| Crystal | Symmetry | System | Theory | Remark | Result |
|---|---|---|---|---|---|
| SrInBi2 intermetallic | P4/mmm | neutral interstitial O atom (O_{i}), 32 atoms per supercell | GAM | - | D(E) averaged from about 0.4 eV below to about 0.4 eV above EF 0.493 states/eV per atom |
| BaSrGeAs2 | P21 | - | r2SCAN | - | crystal density 4.959 g/cc; mean nearest-neighbour distance 2.717 Å; a-axis lattice constant 7.570 Å; b lattice parameter 9.537 Å; c-axis lattice parameter 8.633 Å; β angle of the conventional unit cell 105.9 deg |
| Ra2Sn intermetallic | Fm-3m | (111) face, thickness t = 4.9 Å | HSE06 | - | conduction band minimum below the vacuum level 2.1 eV |
| Hf2InN | R3m | neutral Hf-on-In antisite, 28-atom cell, from the pure elements | PBEsol | - | defect formation enthalpy ΔHf 0.9 eV |
| LaPt3Al2 intermetallic | Cmcm | - | HSE06 | - | computed bandgap energy 0.0 eV |
| Ti8C3N2 | C2/m | - | GAM | - | computed bandgap energy 0.0 eV |
| Ca2HfIr3 | P63/mmc | W substituting for Hf, 25% W | LAK | - | D(E) averaged from about 0.4 eV below to about 0.4 eV above EF 0.598 states/eV per atom |
| Au2In6Sn | P-3m1 | - | HSE06 | doubtful | D(E) averaged from about 0.4 eV below to about 0.4 eV above EF 0.273 states/eV per atom |
| InGaAl2B2Sb6 | C2 | - | PBEsol | - | polycrystalline longitudinal sound velocity 4.402 km s⁻¹; S-wave velocity of the polycrystalline material 2.434 km s⁻¹; Debye temperature ΘD from the average sound velocity 273.3 K |
| L12 TiPd3 | Pm-3m | (311) surface, 5.8 Å film | PBEsol | - | vacuum work function 4.5 eV |
| YNb2Al4 intermetallic | I4/mmm | - | OFR2 | - | D(E) averaged from about 0.4 eV below to about 0.4 eV above EF 0.595 states/eV per atom |
| Mg2ZnS2Se(100) surface | Cmc21 | thickness t = 11.9 Å | HISS | doubtful: it includes the strain energy of another functional's geometry | γ_surf 0.6 J m⁻² |